TlCrSnS4 [Pm] was studied in r2SCAN+rVV10, where its Cr–S nearest-neighbor distance equals 2.43 Å, its Sn–S nearest-neighbor distance equals 2.53 Å and its Tl–S nearest-neighbor distance equals 3.17 Å.

Ba2NdCu3O6 [P4/mmm, #123] was studied in HSE06 (remark: 4f moments left out), where its largest sphere-integrated Cu moment magnitude equals 0.68 Bohr magnetons.

TlZnAsO4 [P21, #4] was studied in r2SCAN, where its stiffness matrix element C44 equals 20.7 GPa, its stiffness matrix element C55 equals 18.5 GPa, its stiffness matrix element C66 equals 14.4 GPa, its stiffness matrix element C15 equals -3.1 GPa, its stiffness matrix element C25 equals 2.5 GPa and its stiffness matrix element C35 equals -2.0 GPa.

NaMnZr2F11 [C2/m, #12] was studied in r2SCAN+U, where its shear modulus equals 24.5 GPa, its Young's modulus of elasticity equals 65.5 GPa, its lateral contraction ratio ν equals 0.34, its mass density equals 3.52 g/cm3, its inverse volume compressibility equals 64.5 GPa and its A^U equals 6.8.

Within r2SCAN+rVV10, CaYBi [I4/mmm, #139] is found to have a ⟨ε2^inter⟩ (800–2500 nm) of 6.4.

Within r2SCAN, Ba3Ce2PuO9 [P-3m1, #164] is found to have a mean atomic volume of 17 Å^3/atom.

Ho5Ga3 [P63/mcm, #193] was studied in r2SCAN, where its Ho–Ga nearest-neighbor distance equals 2.95 Å.

α-PbSnF4 was studied in r2SCAN+rVV10, where its tin 5p occupation number per atom equals 1.0, its occupied Sn 5p band centre relative to the VBM equals -3.31 eV, its fluorine 2p occupation number per atom equals 5.6 and its occupied F 2p band centre relative to the VBM equals -4.01 eV.

Within r2SCAN+rVV10, LiBiHg2S4 [I-42m] is found to have a Bader volume averaged over Li sites of 3.6 Å^3, a Bader volume averaged over Bi sites of 27.7 Å^3, a Bader volume averaged over Hg sites of 25.4 Å^3 and a Bader volume averaged over S sites of 30.8 Å^3.

Within r2SCAN+U, AgZnNiF6 [C2/c, #15] is found to have a mean atomic volume of 13 Å^3/atom.

Sc3Cu2Ag [P4/mmm, #123] was studied in r2SCAN, where its scandium 3d occupation number per atom equals 1.9, its band center ε_3d − EF of occupied Sc states equals -1.83 eV, its copper 3d occupation number per atom equals 9.7, its band center ε_3d − EF of occupied Cu states equals -3.36 eV, its silver 4d occupation number per atom equals 9.7 and its band center ε_4d − EF of occupied Ag states equals -5.38 eV.

Within r2SCAN, BaMnS3 [Pnma, #62] is found to have a dE_g/dP of -50.3 meV/GPa, a computed band gap volume deformation potential of 2.26 eV, a computed aV (lowest direct gap) of 2.26 eV, a logarithmic derivative of the magnetic moment with respect to volume of 0.37 and an inverse volume compressibility of 44.9 GPa.

Within r2SCAN, Ag2In [I4/mmm, #139] is found to have a perceptual lightness L* of 86, a CIELAB a* of 1, a CIELAB b* of 0.00 and a C* (CIELAB color) of 1.

Within r2SCAN+rVV10, NpB2O6 [C2, #5] is found to have an oxygen 2p occupation number per atom of 4.6 and an occupied O 2p band centre relative to the VBM of -3.61 eV.

Within r2SCAN+rVV10, NaSrAs [Pnma, #62] is found to have a size of the Sr NMR quadrupolar coupling CQ of 34.4 MHz, a position of the highest-frequency peak in the strontium NQR spectrum of 5.74 MHz, an EFG tensor eigenvalue Vzz for As of 4.03 ×10²¹ V/m², an EFG asymmetry parameter η at the As site of 0.23, a size of the As NMR quadrupolar coupling CQ of 30.3 MHz and a position of the highest-frequency peak in the arsenic NQR spectrum of 15.3 MHz.

KPbPuCl6 [P42nm] was studied in r2SCAN+U, where its computed electronic band gap equals 2.0 eV.